Computed values

* IrS3Si (R-3, #148): HSE06 computed smallest direct band-gap energy E_g,dir 1.93 eV